Computed values

Formula	System	Functional	Remark	¹⁷O NMR quadrupolar coupling parameter C_Q [MHz]	EFG tensor asymmetry
melt-quenched amorphous InGaZnO4 (quench rate 270 K/ps)	O atom (bonded to 2 In and 2 Zn; 3.94 Å from the defect) at interstitial H (charge -1; as H on metal; nearest metals In at 1.9 Å, In at 1.9 Å, Zn at 2.9 Å, Ga at 3.1 Å and Zn at 3.7 Å)	r2SCAN meta-GGA	such values missed their lab check; a learned potential made the glass; usually not the lowest form at this charge	-2.57	0.79